Simulation summary

Rh adatom on Si-precovered Rh(111) (15.9 Si/nm²), 1.01 nm² cell; rev-vdW-DF2; shortest adsorbate-to-substrate Rh–Si bond distance: 2.25 angstrom
RhH(PF3) on Si-terminated MnP-type RhSi(011), axes b < a < c; rev-vdW-DF2; shortest adsorbate-to-substrate Rh–Si bond distance: 2.25 angstrom; d_min(Rh_ads-Rh_surf): 2.73 angstrom; Rh–P bond length in the adsorbate: 2.16 angstrom; F–P bond length in the adsorbate: 1.58 angstrom; Rh–H bond length in the adsorbate: 1.60 angstrom